Formula; Functional; Remark; Result; observed
Ag(111)/LiNbO3(11−20) (lithium niobate type) interface; r²SCAN+rVV10; this method failed a lab check: a work of adhesion's change between two substrates; "work of separation 0.62 J/m²; work of adhesion (at most twice the metal's surface energy) 0.62 J/m²; contact angle 120 degrees"; -
PrMg2(111) (Fd-3m)/MgPSe3(0001) (R-3) interface; r²SCAN+rVV10; this method failed a lab check: work of separation; work of separation 2.31 J/m²; -
Ag(001)/SiC(11−20) (4H structure) interface; r²SCAN+rVV10; this method failed its lab check; "work of separation 1.86 J/m²; work of adhesion (at most twice the metal's surface energy) 1.86 J/m²; contact angle 64 degrees"; Ag on SiC: work of adhesion = 0.191 J/m² (ceramic, 1283 K, liquid metal, hot-pressed SiC, sessile drop contact angle)
Pnma LaFeO3(001) on R-3m Ba3V2O8(01-12); r²SCAN+rVV10; -; "work of separation 1.29 J/m²; shortest distance across 2.44 Å; interface dipole 0.90 eV"; -
ZrGe(001) (Pnma)/MoO3(100) (Pnma) interface; r²SCAN+rVV10; this method failed a lab check: work of separation; work of separation 1.64 J/m²; -
Cu2ZnGeS4(001) (I-42m)/ScN(100) (Fm-3m) interface; r²SCAN+rVV10; -; "work of separation 1.12 J/m²; shortest distance across 1.94 Å; interface dipole 1.01 eV"; -
Pm-3m LaAlO3(100) on Fm-3m BaO(100); r²SCAN+rVV10; -; "work of separation 2.90 J/m²; shortest distance across 1.84 Å; interface dipole 2.41 eV"; -
CuAu(101)/N-terminated Ta2N(11−21) (ε-Fe2N type) interface; r²SCAN+rVV10; -; "work of separation 2.03 J/m²; work of adhesion (at most twice the metal's surface energy) 2.03 J/m²; contact angle 64 degrees; spacing 1.65 Å"; -